Simulation summary

PET-OMat-S (machine-learned potential) gives CoPt2NiSi4 (space group Pm) (under uniaxial strain of -1% in the [001] direction) a volume of 13.5 Å³/atom.
GFN1-xTB (tight binding) gives Co2NiSi6 (space group P-3m1) (biaxial ε∥ = +1.2%, (11-20) plane) a volume of 14.1 Å³/atom.